Calculated properties

compound & system & theory & remark & result \\
\hline
gaseous Ir(Me-amd)(C2H4)2 & name: (N,N'-dimethylacetamidinato)bis(ethylene)iridium & G0W0@ωB97X-D3(BJ)//ωB97X-D3(BJ) & not checked against measurements & binding energy of occupied level 25, counted from the highest, with levels of like energy grouped 29.2 eV \\
gaseous MoCl5(NiPr2) & name: pentachloro(diisopropylamido)molybdenum & G0W0@ωB97X-D3(BJ)//ωB97X-D3(BJ) & not checked against measurements; spin-contaminated & binding energy of occupied level 25, counted from the highest, with levels of like energy grouped 16.0 eV; binding energy of occupied level 26, counted from the highest, with levels of like energy grouped 16.3 eV; binding energy of occupied level 27, counted from the highest, with levels of like energy grouped 17.1 eV; binding energy of occupied level 28, counted from the highest, with levels of like energy grouped 18.9 eV; binding energy of occupied level 29, counted from the highest, with levels of like energy grouped 20.8 eV; binding energy of occupied level 30, counted from the highest, with levels of like energy grouped 23.0 eV \\
gaseous Cu(nacnac)(CO) & name: carbonyl(N,N'-dimethyl-2,4-pentanediiminato)copper & G0W0@ωB97X-D3(BJ)//ωB97X-D3(BJ) & not checked against measurements & binding energy of occupied level 25, counted from the highest, with levels of like energy grouped 20.9 eV; binding energy of occupied level 26, counted from the highest, with levels of like energy grouped 21.9 eV; binding energy of occupied level 27, counted from the highest, with levels of like energy grouped 22.4 eV; binding energy of occupied level 28, counted from the highest, with levels of like energy grouped 23.4 eV; binding energy of occupied level 29, counted from the highest, with levels of like energy grouped 24.0 eV; binding energy of occupied level 30, counted from the highest, with levels of like energy grouped 27.6 eV \\
gaseous Ta(CH2Ph)Cl4 & name: (benzyl)tetrachlorotantalum & G0W0@ωB97X-D3(BJ)//ωB97X-D3(BJ) & not checked against measurements & binding energy of occupied level 25, counted from the highest, with levels of like energy grouped 24.1 eV; binding energy of occupied level 26, counted from the highest, with levels of like energy grouped 24.4 eV; binding energy of occupied level 27, counted from the highest, with levels of like energy grouped 24.6 eV; binding energy of occupied level 28, counted from the highest, with levels of like energy grouped 25.1 eV; binding energy of occupied level 29, counted from the highest, with levels of like energy grouped 27.1 eV \\